Calculated properties

Crystal; Symmetry; System; Functional; Remark; Result
trigonal CrZrN2; P-3m1; at the lattice parameters of ZrMoN2; DFT-PBEsol; -; magnetic moment 0.48 μ_B/atom
tetragonal Nb2ZrHfO8; P-4m2; (001) plane strained biaxially by -1.5%; DFT-r2SCAN; doubtful; density of electronic states g(E) within roughly 0.4 eV on either side of the Fermi level 0.522 states/eV per atom
SnGeSi2O8; C2; +1.6% uniaxial strain along [100], other dimensions held; DFT-r2SCAN; -; m_h* (harmonic average over directions) 3.423 m0
Cu3Au-type MnPt3; -; -; DFT-PBEsol; without LO-TO splitting; highest optical phonon frequency at Γ 210 cm⁻¹